NiCu₄Ag₄ [#139] | HSE06 | volume 14 Å³/atom
Mg2Zn5S5Se2 [R3m] | r2SCAN | calculated band gap 2.3 eV
thiourea (CH₄N₂S) phase VI, under 4 GPa | rVV10 | volume 9 Å³/atom
IrCu₃Al₄ [#123] | PBEsol | density of states within about 0.2 eV of the Fermi level 0.341 states/eV per atom
BaHfTa₂O₈ [#164] | PBEsol | calculated smallest direct gap 4.676 eV
ScZn2SbO6 [R3] | WC (remark: doubtful: it includes the strain energy of another functional's geometry) | energy of formation -2.0 eV/atom
ZrTe₂ (zirconium ditelluride) [#164] | optB88-vdW | volume 32 Å³/atom
BaSr4Sc [Amm2] | HSE06 | density of states within about 0.2 eV of the Fermi level 1.385 states/eV per atom
Ni₃AgSn₂Sb [#8], ε_biax = +1.5% in the (100) plane | MACE-MPA-0 (machine-learned potential) | energy relative to the unstrained cell 2.957 meV/atom | mean in-plane stress, positive in tension 1.751 GPa
NaMoIn₂F₆ [#225] | MS1 | largest spin moment on one atom 2.566 μB
Ti₃Cr₅ [#229] | PET-OMat-S (machine-learned potential) | bulk modulus 103 GPa
Ir4MgZnHf2 [I4/mmm], on the lattice of Ir4MgZnAl2 | r2SCAN | density of states within about 0.2 eV of the Fermi level 0.153 states/eV per atom
Cs₄Ca₄AsPSb₂ [#39], under 4.5 GPa | r2SCAN | longest distance from Cs to its first shell of neighbours 4.583 Å | change in volume -14.62 %
LaAu₂Li₂ [#139] | r2SCAN | volume 21 Å³/atom
La₃RuSi [#221] | PBEsol | Poisson's ratio (Hill average) 0.308 | longitudinal speed of sound in a polycrystal 3.994 km/s | transverse speed of sound in a polycrystal 2.102 km/s | elastic Debye temperature 225.6 K
KRb₅Ag₂Br₄ [#12], -2.25% axial strain in the [100] direction | HSE06 | longest distance from Rb to its first shell of neighbours 3.654 Å | mean transverse strain 0.708 %